{"compound": "trigonal La₆Ge₂RuS₁₄", "space_group": "P3", "method": "r2SCANh", "cell volume per atom [Å^3/atom]": 23}